CoIr(001) slab (space group Pnma, no. 62), 10.3 Å thick layer by HISS => theoretical band gap E<sub>g</sub> 0.00 eV
AsPSiZn (space group I2<sub>1</sub>2<sub>1</sub>2<sub>1</sub>, no. 24) by HSE06 hybrid DFT => V/N 20.3 Å³ per atom
Ga<sub>3</sub>Rh<sub>4</sub>Sc (space group R-3m, no. 166), neutral Ga vacancy (V<sub>Ga</sub>) (14-fold site), supercell size: 32 atoms by r2SCAN meta-GGA => average displacement of first-nearest-neighbor atoms away from the defect site -0.011 angstrom, largest displacement of a host atom 0.086 angstrom
CrN<sub>2</sub>Ti (space group P-3m1, no. 164), Mn on the Cr site (Mn<sub>Cr</sub>) (site 1 of 2), 1 out of 12 by r2SCAN meta-GGA (remark: not the ground state) => unit-cell edge length a 2.986 angstrom, c 14.47 angstrom, ⟨d<sub>NN</sub>⟩ (dopant site, 6-fold coordination) 2.141 angstrom, change in average atomic volume 0.428 %